Relaxed structures from a DFT study of Mo(CH3)Cl4 adsorbed on Mo(111)

They can include metastable forms and reference structures, such as a clean host or a free molecule. Learned potentials proposed many of the starting structures, and made any amorphous part.

A slab (CCl4H3Mo85), relaxed in rev-vdW-DF2 with the first 42 atoms held:
93
Lattice="11.7814 0 0 -5.8907 10.203 0 0 0 27.5" pbc="T T F"
Mo 9.257 0.486 6
Mo 1.683 1.943 6
Mo 5.891 3.401 6
Mo -1.683 4.859 6
Mo 2.525 6.316 6
Mo 6.732 7.774 6
Mo -0.841 9.231 6
Mo 6.732 0.972 6.909
Mo -0.841 2.429 6.909
Mo 3.366 3.887 6.909
Mo 7.574 5.344 6.909
Mo 0 6.802 6.909
Mo 4.208 8.26 6.909
Mo -3.366 9.717 6.909
Mo 0 0 7.818
Mo 4.208 1.458 7.818
Mo 8.415 2.915 7.818
Mo 0.842 4.373 7.818
Mo 5.049 5.83 7.818
Mo -2.525 7.288 7.818
Mo 1.683 8.745 7.818
Mo 9.257 0.486 8.727
Mo 1.683 1.943 8.727
Mo 5.891 3.401 8.727
Mo -1.683 4.859 8.727
Mo 2.525 6.316 8.727
Mo 6.732 7.774 8.727
Mo -0.841 9.231 8.727
Mo 6.732 0.972 9.636
Mo -0.841 2.429 9.636
Mo 3.366 3.887 9.636
Mo 7.574 5.344 9.636
Mo 0 6.802 9.636
Mo 4.208 8.26 9.636
Mo -3.366 9.717 9.636
Mo 0 0 10.545
Mo 4.208 1.458 10.545
Mo 8.415 2.915 10.545
Mo 0.842 4.373 10.545
Mo 5.049 5.83 10.545
Mo -2.525 7.288 10.545
Mo 1.683 8.745 10.545
Mo 5.898 3.402 11.447
Mo 9.254 0.491 11.473
Mo 1.683 1.945 11.471
Mo -1.694 4.855 11.467
Mo 2.527 6.315 11.468
Mo 6.738 7.773 11.478
Mo -0.839 9.23 11.469
Mo 6.717 0.98 12.369
Mo -0.838 2.427 12.378
Mo 3.372 3.881 12.371
Mo 7.547 5.338 12.374
Mo 0.002 6.805 12.387
Mo 4.215 8.249 12.381
Mo -3.366 9.711 12.39
Mo 4.206 1.466 13.286
Mo 8.381 2.92 13.331
Mo 0.854 4.379 13.286
Mo 5.049 5.812 13.298
Mo -2.532 7.275 13.301
Mo 1.673 8.754 13.3
Mo 5.892 10.196 13.306
Mo 9.255 0.49 14.168
Mo 1.697 1.954 14.225
Mo 5.842 3.407 14.215
Mo -1.718 4.838 14.169
Mo 2.552 6.308 14.224
Mo -0.857 9.265 14.237
Mo 6.725 7.74 14.259
Mo -0.824 2.427 14.986
Mo -0.005 6.803 14.996
Mo 4.196 8.265 15.004
Mo -3.366 9.707 15.023
Mo 6.716 0.941 15.085
Mo 7.602 5.367 15.131
Mo 3.303 3.887 15.157
Mo -5.888 10.199 15.744
Mo 0.725 4.399 15.785
Mo -2.449 7.296 15.804
Mo 1.742 8.756 15.794
Mo 4.199 1.409 15.921
Mo 8.354 2.88 15.876
Mo 5.038 5.825 15.931
Mo 5.843 3.449 16.674
Cl 7.789 0.558 17.375
Cl 2.324 4.07 17.531
Cl -3.13 5.576 17.455
C 5.461 5.311 18.073
H 5.908 6.333 18.072
Cl 4.749 1.836 18.253
H 4.496 5.34 18.603
H 6.173 4.717 18.685
